Calculated properties

Na2CoMnO4 (P2/m) by r2SCAN → mass density 4.58 g cm⁻³, signed distance to the hull of all other phases (positive above) 31 meV atom⁻¹, crystal binding energy relative to isolated atoms 4.48 eV/atom